Calculated properties

When an O atom (bonded to 3 In and 1 Ga; 2.77 Å from the defect) at an O vacancy (charge 0; the missing O was bonded to 2 Ga and 3 Zn; nearest metals Zn at 1.7 Å, Ga at 1.7 Å, Ga at 2.3 Å, Zn at 2.4 Å and Zn at 2.5 Å) in underdense amorphous InGaZnO4 of density 5.53 g/cm³ is calculated with DFT (r2SCAN) (remark: such values missed their lab check; a learned potential made the glass), the nuclear quadrupole coupling constant C_Q of ¹⁷O is -2.57 MHz and the EFG asymmetry parameter η is 0.68.